1. rhombohedral LAO in R-3c, interstitial silver (Ag_i) diffusion, path: the lowest for long-range travel, charge +2: r2SCAN (remark: rough, as the host's stress is far from linear; the supercell may bias an open shell's anisotropy; depends on the cell's size; not checked against measurements) lowest principal value of the saddle's elastic dipole less the ground state's orientation average (positive if it expands the crystal) 0.6 eV, middle principal value of the saddle's elastic dipole less the ground state's orientation average (positive if it expands the crystal) 5.5 eV, highest principal value of the saddle's elastic dipole less the ground state's orientation average (positive if it expands the crystal) 12.0 eV